Computed values

[r²SCAN+U] V2OF4 (No. 15): mean Bader basin volume (V) = 8.3 Å³, mean Bader basin volume (O) = 14.6 Å³, mean Bader basin volume (F) = 12.7 Å³
[r²SCAN+rVV10] TiSbTe4 (No. 12): mean Bader basin volume (Ti) = 11.2 Å³, mean Bader basin volume (Sb) = 23.8 Å³, mean Bader basin volume (Te) = 36.4 Å³